Computed values

With r2SCAN+rVV10, we obtain for a freestanding (100)-oriented nonpolar Pbcn Hf0.5Zr0.5O2 thin film with a thickness of 6 cation layers (indexed on a 4.9 × 5.7 × 5.2 Å cell, Hf and Zr in alternate planes, with 1 H2O taken up on each face per 30 Å² cell) (remark: not checked against measurements; sensitive to the arrangement of H; the k-mesh can miss a band edge) an E_vac − E_CBM(bulk) averaged over both faces of 1.98 eV.

With one-shot HSE06 on r2SCAN+rVV10 orbitals and geometries, we obtain for a freestanding (010)-oriented monoclinic ZrO2 (P21/c) thin film with a thickness of 2 cation layers (bare) (remark: not checked against measurements; it may have no barrier to the lower form; only metastable; the k-mesh can miss a band edge) an E_EA from the bulk CB edge on the high-vacuum-level side of the film of 3.02 eV and an E_ea relative to the bulk conduction-band edge (face with the lower vacuum energy) of 2.98 eV.